Computed values

crystal  space group  theory  result
LaMgAu2Al2  P-3m1  DFT (r2SCAN)  electronic density of states N(EF) with SO coupling 0.48 per eV per atom
cubic Ra2LuPoO6  #225  DFT (r2SCAN)  electronic density of states N(EF) with SO coupling 0.28 per eV per atom
rhombohedral Y2IrZn16  #160  DFT (r2SCAN)  electronic density of states N(EF) with SO coupling 0.39 per eV per atom; binding energy per atom relative to free atoms (SOC included) 2.31 eV per atom
monoclinic La3Pt8Sn3  #12  DFT (r2SCAN)  electronic density of states N(EF) with SO coupling 0.41 per eV per atom
Ir2InGa  P4/mmm  DFT (r2SCAN)  electronic density of states N(EF) with SO coupling 0.29 per eV per atom
rhombohedral CaTaAs2  #166  DFT (r2SCAN)  electronic density of states N(EF) with SO coupling 0.51 per eV per atom
cubic Ta3Ga2N  #213  DFT (r2SCAN)  electronic density of states N(EF) with SO coupling 0.25 per eV per atom
tetragonal MgIrAl5  #123  DFT (r2SCAN)  electronic density of states N(EF) with SO coupling 0.29 per eV per atom; binding energy per atom relative to free atoms (SOC included) 4.10 eV per atom
BiAlS2  C2/c  DFT (r2SCAN)  electronic density of states N(EF) with SO coupling 0.12 per eV per atom
cubic PdCu2Au  #225  DFT (r2SCAN)  electronic density of states N(EF) with SO coupling 0.28 per eV per atom
tetragonal LaRhPtSn2  #129  DFT (r2SCAN)  electronic density of states N(EF) with SO coupling 0.45 per eV per atom
triclinic Tl3AuO6  #2  DFT (r2SCAN)  electronic density of states N(EF) with SO coupling 0.02 per eV per atom
rhombohedral Mg8InBi6  #148  r2SCAN+rVV10  electronic density of states N(EF) with SO coupling 0.35 per eV per atom
tetragonal La2TiPd3Sb4  #115  DFT (r2SCAN)  electronic density of states N(EF) with SO coupling 0.38 per eV per atom
rhombohedral Y2Hf2Ir3  #166  DFT (r2SCAN)  electronic density of states N(EF) with SO coupling 0.31 per eV per atom; binding energy per atom relative to free atoms (SOC included) 6.59 eV per atom
IrAgB  Fdd2  DFT (r2SCAN)  electronic density of states N(EF) with SO coupling 0.16 per eV per atom
monoclinic Sc5SnTe5  #12  r2SCAN+rVV10  electronic density of states N(EF) with SO coupling 0.27 per eV per atom
tetragonal Ta5Sb4  #87  DFT (r2SCAN)  electronic density of states N(EF) with SO coupling 0.38 per eV per atom
cubic TiMnCoSn  #216  DFT (r2SCAN)  electronic density of states N(EF) with SO coupling 1.03 per eV per atom
tetragonal Hf2TiAuN  #123  DFT (r2SCAN)  electronic density of states N(EF) with SO coupling 0.41 per eV per atom
tetragonal Au2RhIn  #123  DFT (r2SCAN)  electronic density of states N(EF) with SO coupling 0.23 per eV per atom
tetragonal Sr2Rh4ZnSb3  #115  DFT (r2SCAN)  electronic density of states N(EF) with SO coupling 0.66 per eV per atom
orthorhombic Hf2Ni2Sn  #65  DFT (r2SCAN)  electronic density of states N(EF) with SO coupling 0.49 per eV per atom
hexagonal Mg3Ru2ZnSn3  #189  DFT (r2SCAN)  electronic density of states N(EF) with SO coupling 0.29 per eV per atom